Calculated properties

SnVSb (Fmmm) by DFT (r2SCAN) → electric field gradient V_zz at V -2.31 ×10²¹ V/m², V quadrupolar asymmetry parameter η_Q 0.54, abs(C_Q) for V 2.90 MHz, highest V NQR frequency 0.603 MHz, electric field gradient V_zz at Sn -13.0 ×10²¹ V/m², Sn quadrupolar asymmetry parameter η_Q 0.65
RbCN3O6 (P21/c) by DFT (r2SCAN) → electric field gradient V_zz at Rb 1.92 ×10²¹ V/m², Rb quadrupolar asymmetry parameter η_Q 0.67, abs(C_Q) for Rb 6.19 MHz, highest Rb NQR frequency 3.32 MHz, electric field gradient V_zz at C -5.88 ×10²¹ V/m², C quadrupolar asymmetry parameter η_Q 0.06